DFT results

Within r2SCAN, a Zn atom (bonded to 4 O; 3.98 Å from the defect) at an O vacancy holding one H (charge +1; as H on metal; the missing O was bonded to 1 In, 1 Ga and 1 Zn; nearest metals Zn at 1.8 Å, In at 2.0 Å, Ga at 2.8 Å, Zn at 3.0 Å and Zn at 3.3 Å) in low-density a-InGaZnO4 model with ρ = 5.24 g·cm⁻³ (remark: such values missed their lab check; a learned potential made the glass; the structure isn't a minimum in HSE06) is found to have a ⁶⁷Zn quadrupole coupling constant (C_Q) of -13.8 MHz and an electric-field-gradient (EFG) asymmetry η of 0.78.